Calculated properties

When rock-salt SrTe (Fm-3m) is calculated with PBEsol (remark: without LO-TO splitting), the maximum zone-center phonon frequency (no LO-TO splitting) is 120 cm⁻¹.